Within HSE, GeYZr (I4/mmm) is found to have a D(E) averaged from about 0.2 eV below to about 0.2 eV above E_F of 0.870 states/eV per atom. Within r²SCAN+SOC, a (110)-oriented Ta4Ti4W3 surface (C2/m) (8.9 Å film) is found to have a D(E) averaged from about 0.2 eV below to about 0.2 eV above E_F of 1.181 states/eV per atom. Within GGA-PBEsol, the (100) surface of In6PSb5 (C2/m) (12.9 Å film) is found to have a D(E) averaged from about 0.2 eV below to about 0.2 eV above E_F of 0.533 states/eV per atom. A (111) film of TiAl3 (about 11 Å thick, with Ir for the outermost Al) was studied in HSE, where its D(E) averaged from about 0.2 eV below to about 0.2 eV above E_F equals 0.484 states/eV per atom.